First-principles data

compound; symmetry; case; theory; theoretical energy band gap [eV]; observed
strontium metatantalate (SrTa2O6); C2/m; +0.5% biaxial strain parallel to (100); GGA-PBEsol; 4.04; unstrained SrTa2O6 (orthorhombic, Pnma): band gap 4.4 eV
Mg2CdS2Te; Cmc21; -; GGA-PBEsol; 2.13; -
Ba3Zn2Sn2Pb2; Cm; -; HSE06 hybrid DFT; 0.00; -
C10H12N2; P21/c; -; evGW@r2SCAN; 7.07; -
HfPd2Se6; C2/m; -; HSE06 hybrid DFT; 0.30; -
Ba3Y2MoO9; P-3m1; -; GW (G₀W₀@r2SCAN); 3.62; -
CaSnC2O6; R-3; -1.5% biaxial strain in the (0001) plane; GW (G₀W₀@HSE06); 5.84; -
Ru2Pt2Ni5; C2/m; -; GGA-PBEsol; 0.00; -